Computed values

Cu13Al2SnS16 (Pmm2), (011) surface
functional: r2SCAN
surface energy: 0.40 J/m^2